Simulation summary

| compound | symmetry | system | functional | remark | result |
|---|---|---|---|---|---|
| YTi2Rh2 | I4/mmm | (100) surface, 6.3 Å film | PET-OMAD-S (machine-learned potential) | - | surface energy σ 1.70 J/m2 |
| Heusler VNi2Ga | - | (110) surface plane, 4.0-Å-thick slab | DFT-HSE06 | - | calculated energy band gap 0.00 eV |
| CoIn6 | P4/mmm | Mg substituting for In (site 2 of 3), 1 in 24 | DFT (LDA) | - | electronic density of states near the Fermi level (within about 0.4 eV) 0.610 states/eV per atom |
| Ca3Al4Sn2 | P31m | neutral Ca-on-Sn antisite, 54-atom cell, from the pure elements | MS-PBEl | doubtful: it includes the strain energy of another functional's geometry | formation enthalpy 2.63 eV |
| zirconium nickel copper silicide (ZrNiCuSi2) | I-4m2 | substitutional yttrium impurity at the zirconium site (Y_Zr), on 1 of 5 sublattice sites | OFR2 | doubtful: it includes the strain energy of another functional's geometry | energy of substitution -0.17 eV |
| Cs2Tl3Cl5 | C2/m | (100) surface, 20.0 Å film | DFT-r2SCAN | - | ionization potential 5.40 eV |
| MgCdZn2Te4 | P3m1 | (11-20) surface, 8.8 Å film | DFT-PBEsol | - | surface energy σ 0.25 J/m2 |
| RbFeO6I | P312 | (11-20) surface plane, 5.0-Å-thick slab | DFT-HSE06 | - | surface energy σ 0.51 J/m2 |